DFT results

Crystal & Space group & Theory & Mean distance from the Ti site to its 8 nearest neighbours [Å] \\
\hline
monoclinic TiS$_3$ & P2$_1$/m, No. 11 & r2SCAN+D3(BJ) & 2.515 \\